- chalcopyrite silver gallium sulfide (space group I-42d): GLLB-SC directional harmonic mean hole mass ⟨1/m_h*⟩⁻¹ 0.487 m₀
- zinc-blende CdSe (space group F-43m), -0.5% biaxial strain in the (001) plane: GLLB-SC directional harmonic mean hole mass ⟨1/m_h*⟩⁻¹ 0.238 m₀; vs lab value: unstrained CdSe (P63mc): hole mass 0.6 m_e
- ScGaN2 (space group R-3m): TASK directional harmonic mean hole mass ⟨1/m_h*⟩⁻¹ 0.654 m₀
- strontiofluorite (strontium fluoride), at 20 GPa: PBEsol (remark: doubtful) directional harmonic mean hole mass ⟨1/m_h*⟩⁻¹ 2.805 m₀